Simulation summary

formula & symmetry & system & method & surface energy γ [J/m^2] \\
\hline
MgRu$_{2}$Sb & Fm$\bar{3}$m, cubic & (210)-oriented surface & r2SCAN & 1.93 \\
YbBr2 & Pbcn & (111) surface & r2SCAN & 0.47 \\
TaNbO$_{4}$ & I4$_{1}$md, tetragonal & (110)-oriented surface & r2SCAN & 1.09 \\
HfFe6Ge6-type GdMn$_{6}$Ge$_{6}$ & - & (20$\bar{2}$1)-oriented surface & r2SCAN & 1.36 \\
Sc$_{2}$Bi & P4/nmm, tetragonal & (001)-oriented surface & r2SCAN+rVV10 & 0.85 \\
gamma-magnesium silver antimonide & - & (210)-oriented surface & r2SCAN & 0.71 \\
CaLaGa3OS6 & P21 & (11-1) surface & r2SCAN+rVV10 & 0.86 \\
Sc$_{2}$Hf$_{3}$Ge$_{4}$ & P2$_{1}$/c, monoclinic & (100)-oriented surface & r2SCAN & 1.41 \\
Zr$_{2}$Co$_{3}$Ge$_{4}$ & Cmce, orthorhombic & (111)-oriented surface & r2SCAN & 1.55 \\
chalcopyrite Ga$_{2}$AsP & - & (211)-oriented surface & r2SCAN+rVV10 & 1.09 \\
ZrSnO4 & Cmmm & (310) surface & r2SCAN+rVV10 & 1.68 \\
GaSn$_{2}$Bi & R3m, rhombohedral & (01$\bar{1}$5)-oriented surface & r2SCAN+rVV10 & 0.69 \\
Ta$_{4}$N$_{5}$ & I4/m, tetragonal & (100)-oriented surface & PBEsol & 2.00 \\
CuMg$_{3}$O$_{4}$ & Pm$\bar{3}$m, cubic & (100)-oriented surface & r2SCAN & 0.99 \\
Eu$_{2}$RhH$_{6}$ & Fm$\bar{3}$m, cubic & (211)-oriented surface & r2SCAN & 0.75 \\
Zn$_{5}$Te$_{4}$S & Imm2, orthorhombic & (100)-oriented surface & r2SCAN+rVV10 & 0.43 \\